DFT results

Within r2SCAN+rVV10, against HSE06's band edges, interstitial F in Ga2Se5 (C2/m) is found to have a defect's donor level, below the conduction-band bottom of 1.56 eV, a defect's acceptor level, above the valence-band top of 0.29 eV and a defect's deepest level, from the nearer band edge of 0.29 eV.

The (0 1 0) facet of wurtz-stannite Ag2CdGeS4 (atoms: as cut) was studied in r2SCAN+rVV10, where its semilocal ionisation energy equals 5.24 eV and its semilocal electron affinity equals 4.17 eV.

Within DFT (r2SCAN), Cu2In2TeS3 (C2) is found to have an energy of formation of -0.5 eV/atom.

Within r2SCAN+U+rVV10, the (114) surface of scheelite-type BaMoO4 (I41/a) is found to have a surface energy of 0.7 J/m2.

MgIn2N2 (R-3m) was studied in DFT (r2SCAN), where its density equals 6.43 g/cm³, its energy above competing phases equals 12 meV/atom and its cohesive energy equals 3.57 eV/atom.

Within HSE06, as a correction to r2SCAN+rVV10, the (0 0 1) facet of Te2O3F2 (P-1) is found to have an ionisation energy by HSE06 at the most stable face of 8.01 eV and an electron affinity by HSE06 of 3.23 eV.

In experiments on C12F12 (fluorographene), the optical gap is 3.1 eV (fluorinated graphene paper, approximate, optical transmission). C12F12 (P63/m) was studied in hybrid DFT (HSE06), where its calculated band gap equals 5.8 eV.

Within hybrid DFT (HSE06), SrCd2As2 (P-3m1) is found to have a calculated least direct gap of 0.87 eV and a calculated band gap with spin-orbit coupling of 0.76 eV.

Within DFT (r2SCAN), ZrTaSe4 (P2/m) is found to have a shear modulus of 21 GPa and a Young's modulus of 50 GPa.

The (3 1 0) facet of CaLa4N4 (I4/m) was studied in DFT (PBEsol), where its work function equals 2.3 eV.

HfSe2S (P21/m) was studied in an optimally tuned hybrid (PBE-based), where its tuned share of exact exchange at short range equals 30.0 % and its spread of the Wannier function that it's tuned on equals 2.54 Å².

Within r2SCAN (on a learned potential's structures, which DFT didn't relax again where its forces were small, with any size correction from that potential's own relaxations), Ni2Te3O8 (C2/c) is found to have a migration barrier for interstitial Cu along the easiest path of 0.979 eV.